Computed values

SnTlYI6 (P312), constrained to the YTlGeI6 lattice / PBEsol (remark: without LO-TO splitting) / highest Γ-point phonon frequency 171 1/cm
Sn2RbCsO3 (R-3m), -2.4% (10-10) biaxial strain, out-of-plane dimension fixed / r2SCAN (remark: without LO-TO splitting) / highest Γ-point phonon frequency 714 1/cm
Zr2Mg3 (R-3m), +3% biaxial strain parallel to (0001) / r2SCAN (remark: without LO-TO splitting) / highest Γ-point phonon frequency 246 1/cm
InNaRb2F6 (I4/m) / PET-MAD-S 1.6 (machine-learned potential) (remark: doubtful; without LO-TO splitting) / highest Γ-point phonon frequency 511 1/cm
GeSi5C5Sn (P3m1), under an applied pressure of 10 GPa / r2SCAN (remark: without LO-TO splitting) / highest Γ-point phonon frequency 933 1/cm
Au3Ti2 (P4/nmm) / r2SCAN (remark: without LO-TO splitting) / highest Γ-point phonon frequency 288 1/cm
BAlAs2 (Pmm2), +3% biaxial strain parallel to (001) / PBEsol (remark: without LO-TO splitting) / highest Γ-point phonon frequency 604 1/cm
ordered Sr0.5Ca0.5O2 (C2) / MACE-MPA-0 (machine-learned potential) (remark: without LO-TO splitting) / highest Γ-point phonon frequency 811 1/cm
TlRbCs2F4 (P2/m) / HSE06 (remark: without LO-TO splitting) / highest Γ-point phonon frequency 226 1/cm
TlPbCsCl6 (P312) / r2SCAN (remark: without LO-TO splitting) / highest Γ-point phonon frequency 240 1/cm
CuWTi2 (P4/mmm) / EAM (force field) (remark: doubtful: it relaxed to a cell whose proportions differ from the given one's by over 8%; without LO-TO splitting) / highest Γ-point phonon frequency 255 1/cm
AgLaSeS (P3m1) / PBEsol (remark: without LO-TO splitting) / highest Γ-point phonon frequency 299 1/cm
Cd2Au2Ba3As4 (P-3m1) / HSE06 (remark: without LO-TO splitting) / highest Γ-point phonon frequency 168 1/cm
CuCa (Pm-3m) / HSE06 (remark: without LO-TO splitting) / highest Γ-point phonon frequency 152 1/cm
HfTiMnPt (P4mm) / PET-OMat-S (machine-learned potential) (remark: without LO-TO splitting) / highest Γ-point phonon frequency 299 1/cm
Zn4Cd3Se7 (R3m), -2% biaxial strain parallel to (0001) / PBEsol (remark: without LO-TO splitting) / highest Γ-point phonon frequency 243 1/cm